r²SCAN on r²SCAN+rVV10 geometries run on Ir(111), with a quarter layer of O in fcc hollows (2×2), surface Ir atom (bonded to 9 Ir, and to F of the adsorbate; 1.2 Å below the adsorbate-free surface's top heavy atom; one of 2 alike) beside intact adsorbed WF6, coverage 0.98 per nm² (remark: partly dissociated, with a bond stretched by over 18%; a bond of the surface opens) finished: ground-state partial charge on Ir from Bader analysis = 0.24 e, Bader atomic charge q(Ir) in the core-hole final state, hole charge counted = 0.07 e, highest minus lowest initial-state Ir 4f7/2 core-level shift (CLS) among like atoms = 0.23 eV
r2SCAN run on an extra Ir atom in amorphous Ni60Nb40, relaxed from the largest voids, mean over sites (remark: a learned potential made the glass) finished: Bader charge of Ir at the saddle point of the lowest-barrier hop = -1.20 e, Bader atomic volume of Ir at the saddle point of the lowest-barrier jump = 19.6 Å3, magnetic moment of Ir at the easiest hop's saddle = 0.0 μB, distance between Ir and the closest neighboring atom at the saddle point of the lowest-barrier jump = 2.42 Å
r²SCAN+rVV10 run on Ir single atom + 21.8° 5/7 tilt GB (N-N bonds) in free-standing h-BN monolayer, adsorption site on approach from below finished: electrons lost by Ir according to Bader charge analysis = -0.07 e, Hirshfeld moment on Ir = 0.99 μB, total magnetization = 1 μB, shortest Ir–N distance d_min = 1.99 Å, shortest Ir–B distance d_min = 2.24 Å
r2SCAN run on an extra Ir atom in amorphous HfSiO4, charge +1, mean over cells' lowest sites (remark: a learned potential made the glass) finished: electrons lost by Ir according to Bader charge analysis = 0.52 e, total magnetization = 0 μB